{"compound": "ZrRbCsF6", "space_group": "P-3m1", "system": "uniaxial strain ∥ [1-100]: -0.75%", "method": "HSE06@PBE", "calculated smallest direct gap [eV]": 9.570}
{"compound": "MgSO4", "space_group": "Cmcm", "system": "-0.75% uniaxial strain along [010]", "method": "DFT-LDA", "effective mass of electrons [mₑ]": 0.50}
{"compound": "cubic TiCdO3", "method": "DFT-LDA", "remark": "doubtful: it includes the strain energy of another functional's geometry", "E_form [eV/atom]": -2.34, "lab value": "TiCdO3 (hexagonal, R-3): formation enthalpy = -1186.6 kJ/mol (298 K)"}
{"compound": "InAl2P3", "space_group": "P3m1", "method": "PET-OMat-S (machine-learned potential)", "E_form [eV/atom]": -0.47}